DFT results

bare a-HfO2 slab, etch step Br2(g) → Br (on 1 Hf) + Br (on 2 Hf and 1 O) (Br2 breaking its Br-Br bond), 1.19 nm² slab cell
functional: RPBE//r²SCAN+rVV10
remark: not checked against measurements; one patch of a glass that a learned potential made
reaction energy from the separated reactants to the product: 0.16 eV

pristine rhodium (111) substrate, surface Rh atom (bonded to H and 9 Rh; 0.1 Å above the adsorbate-free surface's top heavy atom) beside intact adsorbed SiMe3(NHSiMe3), coverage 1.01 × 10¹⁴ cm⁻²
functional: RPBE ΔSCF on r²SCAN+rVV10 geometries
remark: its lab check passed, but had no case like this; at best metastable, as a reacted form is lower
Rh 3d5/2 core-level binding energy relative to E_F (calibrated against one experimental peak): 306.86 eV
E_B(Rh 3d5/2) − E_B(substrate Rh 3d5/2): -0.36 eV

α-cristobalite SiO2(101) with a single-silanol density of 4.9 nm⁻², band of the antisymmetric N-C stretch of CH3 bonded to N (mixed with the rock of CH3 bonded to N; skeletal bend at Si bonded to C, two N and O; the lower in wavenumber of 2 such; one mode per cell) at the reacting site after the step O-H* + SiMe2(NMe2)2 → O-SiMe(NMe2)2* + CH4, 1.6 nm² per periodic cell
functional: rev-vdW-DF2
remark: such values missed their lab check in r2SCAN+rVV10; the product may have lower forms
vibrational frequency in the harmonic approximation: 1127 cm-1

sodium–technetium neutral-atom pair in isolation, pair energy minus the sum of the isolated-atom energies, lowest state found
functional: scalar-relativistic ωB97M-V
remark: not checked against measurements
interatomic potential energy U(r) at r = 0.2 Å: 8866.8 eV
interatomic potential energy U(r) at r = 0.25 Å: 5471.5 eV
interatomic potential energy U(r) at r = 0.3 Å: 3561.5 eV
interatomic potential energy U(r) at r = 0.35 Å: 2441.3 eV
interatomic potential energy U(r) at r = 0.4 Å: 1748.6 eV
interatomic potential energy U(r) at r = 0.45 Å: 1285.0 eV

clean (111) surface of copper, reaction C8H17S* → C8H17* + S* at a full inhibitor layer of 1-octanethiol (bound by OctSH → C8H17S* + ½ H2; 6.1 per nm²), in-plane cell area 1.48 nm²
functional: transition-state theory on r²SCAN+rVV10
remark: this method missed its lab check on layers' densities and losses
Arrhenius E_a of the forward reaction at 250 °C: 1.53 eV
base-10 logarithm of the forward frequency factor in s⁻¹ at 250 °C: 13.0
log10 of the forward rate constant in s⁻¹ at 250 °C: -1.7
log10 of the forward rate per site in s⁻¹ at 250 °C, ignoring the reverse reaction: -1.7

amorphous hydrogenated silicon carbonitride (a-SiCN:H) containing 39 at.% hydrogen (Si36N22C28H54 model), reaction Si-N + H2 → Si-H + H-N of one molecule with one Si-N bond, at one 1.77 Å bond picked for a low product, with the attacked Si bonded to 1 H, 1 N and 2 C, and the leaving N to 1 H and 2 Si at angles of 114° and 121° to the bond, with the molecule beside it, before it reacts
functional: r²SCAN+rVV10
remark: the glass is a bond-switching model
internuclear distance r between the attacked silicon and the leaving nitrogen: 1.77 Å
r(Si_attacked–H_mol) for the molecule's attacking atom: 4.20 Å
distance of the transferred hydrogen from the incoming molecule's attacking hydrogen: 0.75 Å
internuclear distance r from the migrating H to the leaving-group N: 4.18 Å

reaction Ni(tmeda)Cl2(g) + 2 SiH3N(CH3)2(g) → NiSi(s) + tmeda(g) + 2 CH3NCH2(g) + SiCl2(g) + 4 H2(g), tmeda: tetramethylethylenediamine
functional: ωB97M-V with measured sublimation enthalpies and rev-vdW-DF2's formation energy of the solid
remark: this method missed its lab check
heat of reaction at 298 K (ΔH): 2.69 eV

Sn_W in the outermost atomic layer of W(110)
functional: RPBE on rescaled rev-vdW-DF2 geometries
remark: the same calculation in rev-vdW-DF2 missed its lab check on pure metals
impurity formation energy E_form for Sn in place of W, relative to the elemental solids α-Sn and W: -1.16 eV
ΔE_seg (this site minus the equivalent site at 4.4 Å depth): -3.07 eV

substrate-free GeO2 film (tetragonal rutile, P42/mnm) with (110) orientation and 4 layers of cations, 2×1 lateral supercell (A = 36 Å²), top and bottom surfaces each carrying 5 H2O
functional: LDA on r²SCAN+rVV10 geometries
remark: not checked against measurements
E − E(bulk P42/mnm rutile + free H2O) at 0 K: -475.7 meV per cation

one Zn atom on free-standing pristine monolayer 1H-TaS2
functional: rev-vdW-DF2
remark: not checked against measurements
trans-sheet penetration energy barrier measured from the as-landed position: 3.49 eV

CH3CHCC adsorbed on Co/Si-terminated CoSi2(110)
functional: rev-vdW-DF2
nearest surface Si distance from adsorbate C: 1.88 Å
nearest surface Co distance from adsorbate C: 1.92 Å
maximum C-C bond length within the adsorbate: 1.53 Å
maximum C–H bond distance in the adsorbate: 1.11 Å

[Cu(SO4)(OH)(H2O)3]⁻ in aqueous solution, square pyramidal, doublet, ligand bound by 1 sulfuryl O; ligand, in any protonation state: sulfate
functional: ωB97M-V/SMD//B3LYP-D4 with no outer waters
Wiberg bond order from Cu to the ligand's sulfuryl O: 0.20
bond order between copper and coordinated OH⁻ from Wiberg analysis: 0.35
smallest Cu–O(water) Wiberg bond index (WBI): 0.06
largest Wiberg index between copper and any aqua ligand: 0.16

zb-Al0.75Sc0.25N:In with In on 4.17% of cation sites, σ = 0, single SQS configuration, Al34Sc12In2N48
functional: DFT-LDA
remark: not checked against measurements
a-axis lattice parameter: 4.481 Å

A-lanthanum oxide, Zn substituting for La, spin-polarized, total moment 1 μB at charge state -2 and 0 μB at charge state -3
functional: HSE06 hybrid DFT
remark: one charge is never the lowest (negative U); the host also self-traps holes; such energies were too low in their lab check
E_em for hole capture at q = -3 (vertical, if radiative): 2.66 eV

tantalum-doped 2H-WSe2 (P63/mmc) at a doping level of 5.0×10²⁰ atoms/cm³ (3.12% W-site substitution), bulk layered crystal, periodic array of neutral dopants, at the undoped r2SCAN+rVV10 lattice, site symmetry -6m2
functional: r²SCAN+rVV10
remark: not checked against measurements
mean nearest-neighbour distance of tantalum: 2.565 Å
magnitude of the Ta off-centring from the lattice site: 0.00 Å
avg. NN bond length of the replaced host atom (undoped): 2.533 Å

reaction Al(acac)(CH3)* → Al(CH3)* + acac* on Ru(10-15), acac: acetylacetonate
functional: rev-vdW-DF2
remark: this method missed its lab check; the saddle is mainly another motion than the bond's breaking
forward activation barrier from the adsorbed reactant: 1.00 eV